{"compound": "NH2/NH-terminated amorphous Si3N4 (4.3 NH2/nm², 4.3 NH/nm²)", "system": "full inhibitor layer of acetic acid (bound by AcOH + NH2* → C2H3O2* + NH3), 1.16 nm² supercell, coverage of 4.3 molecules/nm²", "method": "r2SCAN+rVV10", "remark": "one patch of a glass that a learned potential made; the slab has a lower form", "mean d(O-Si) of the bonds to the surface [Å]": 1.67, "mean Bader (QTAIM) charge of a molecule's largest adsorbed fragment [e]": -0.86, "change in surface dipole moment per simulation cell from the uninhibited surface (positive when its positive end faces outward) [e Å]": -0.48}